Q: What does ωB97M-V//PBE0-D3(BJ) give for the gas-phase reaction Sr(NEtMe)2 → SrH(NEtMe) + MeN=CHMe (remark: not checked against measurements; the saddle lies below the separated products)?
A: The enthalpy of activation, ΔH‡, at T = 298 K for one step is 82.3 kJ mol⁻¹, the ΔG‡ (298 K, 1 bar), one step is 79 kJ mol⁻¹, the ΔG‡ (500 K, 1 bar), one step is 77 kJ mol⁻¹ and the ΔG‡ (700 K, 1 bar), one step is 75 kJ mol⁻¹.

Q: What does ωB97M-V//ωB97X-D3(BJ) give for the gas-phase reaction HfCpCl3 + cyclo[NHSiH2NHSiH2] → Hf(NHSiH2NHSiH2(cyclo[CHCHCHCHCH]))Cl3 (second reactant: a molecular model of a silazane ring of two Si; surface modeled: silicon nitride) (remark: not checked against measurements; another of the model's groups binds in the highest saddle, which may lie too low; a structure keeps a stray imaginary mode)?
A: The enthalpic barrier at 298 K from infinitely separated reactants along the singlet reaction path is 81.2 kJ mol⁻¹.

Task: estimate the PW6B95-D3(BJ)//ωB97X-D3(BJ) result for the gas-phase reaction MoO2Br2 + Si(OH)2(OSiH3)2 → MoO2(OSi(OH)(OSiH3)2)Br + HBr (second reactant: a molecular model of a geminal silanol; surface modeled: silica) (remark: not checked against measurements; another of the model's groups binds in the highest saddle, which may lie too low).
Answer: enthalpic barrier at 298 K from infinitely separated reactants along the singlet reaction path 25.4 kJ mol⁻¹

Q: What does ωB97M-V//PBE0-D3(BJ) give for the gas-phase reaction Hf(OtBu)4 + NH3 → Hf(NH2)(OtBu)3 + tBuOH (remark: not checked against measurements; the saddle lies below the separated products; the barrier from the reactants' complex may be much higher)?
A: The ΔH‡ (298 K), one step, relative to separated reactants is 28.2 kJ mol⁻¹, the Gibbs free energy of activation at 298 K and 1 bar (one step, relative to separated reactants) is 90 kJ mol⁻¹, the Gibbs free energy of activation at 500 K and 1 bar (one step, relative to separated reactants) is 133 kJ mol⁻¹ and the Gibbs free energy of activation at 700 K and 1 bar (one step, relative to separated reactants) is 174 kJ mol⁻¹.

Task: estimate the ωB97M(2)//PBE0-D3(BJ) result for the gas-phase reaction CrO2(OiPr)2 → CrO2H(OiPr) + Me2CO (remark: not checked against measurements).
Answer: enthalpy of activation, ΔH‡, at T = 298 K for one step 181.4 kJ mol⁻¹

Task: estimate the r²SCAN-D4//PBE0-D3(BJ) result for the gas-phase reaction Ba(OEt)2 → Ba(OH)(OEt) + C2H4 (remark: not checked against measurements).
Answer: enthalpy of activation, ΔH‡, at T = 298 K for one step 244.0 kJ mol⁻¹

Task: estimate the ωB97M(2)//PBE0-D3(BJ) result for the gas-phase reaction Si(OiPr)4 → Si(OH)(OiPr)3 + propene (remark: not checked against measurements).
Answer: enthalpy of activation, ΔH‡, at T = 298 K for one step 251.8 kJ mol⁻¹

Task: estimate the CCSD(T)//PBE0-D3(BJ) result for the gas-phase reaction B(OiPr)3 + H2S → B(OiPr)2(SH) + iPrOH (remark: not checked against measurements; the barrier from the reactants' complex may be much higher).
Answer: ΔH‡ (298 K), one step, relative to separated reactants 118.3 kJ mol⁻¹

Task: estimate the ωB97M-V//PBE0-D3(BJ) result for the gas-phase reaction Al(CH3CH(CH2)CH3)2(hfac) → AlH(CH3CH(CH2)CH3)(hfac) + CH3C(CH2)CH3 (hfac: hexafluoroacetylacetonate) (remark: this method missed its lab check on main-group barriers).
Answer: ΔH‡ at 298 K for one step 187.6 kJ mol⁻¹

Q: What does ωB97M-V//ωB97X-D3(BJ) give for the gas-phase reaction MoO2Br2 + Si(OH)(OSiH3)3 → MoO2(OH)Br + SiBr(OSiH3)3 (second reactant: a molecular model of a lone silanol; surface modeled: silica) (remark: not checked against measurements)?
A: The enthalpic barrier at 298 K from infinitely separated reactants along the singlet reaction path is 71.2 kJ mol⁻¹.

Task: estimate the r²SCAN-D4//ωB97X-D3(BJ) result for the gas-phase reaction HfI4 + Si(OH)3(Si(OH)3) → Hf(Si(OH)3)I3 + SiI(OH)3 (second reactant: a molecular model of an oxygen vacancy, which is an Si-Si bond; surface modeled: silica) (remark: not checked against measurements; the saddle lies below the separated products; another of the model's groups binds in the highest saddle, which may lie too low).
Answer: enthalpic barrier at 298 K from infinitely separated reactants along the singlet reaction path 70.8 kJ mol⁻¹

Task: estimate the rev-vdW-DF2//PBE0-D3(BJ) result for the gas-phase reaction Mo(N(CH3)2)4 → MoH(N(CH3)2)3 + CH3NCH2 (remark: the same calculation in ωB97M-V missed its lab check on main-group barriers; the saddle lies below the separated products; the products need a change of spin).
Answer: ΔH‡ at 298 K for one step 81.0 kJ mol⁻¹